First-principles data

r²SCAN shifted to the HSE06 gap predicts that Pb5Ga3F19 [I4cm] has an ordinary-ray index of refraction at a wavelength of 589 nm of 1.71 and an index of refraction along c at a wavelength of 589 nm of 1.69.
r²SCAN+rVV10 shifted to the HSE06 gap gives C6H8N2 [#14] a refractive index n_b at 589 nm of 1.71, a n(589 nm) at 6° from the a axis of 1.72 and a n(589 nm) nearly ⊥ ab of 1.84.
r²SCAN+rVV10 shifted to the HSE06 gap gives Ag2AsCl5 [#1] a n(589 nm) at 44° from the a axis of 2.05, a n(589 nm) at 47° from the a axis of 2.10 and a refractive index at 589 nm at 17° to the c axis of 2.20.
r²SCAN shifted to the HSE06 gap gives Au3SbS3 [R3c] an ordinary-ray index of refraction at a wavelength of 589 nm of 3.61 and an index of refraction along c at a wavelength of 589 nm of 3.50.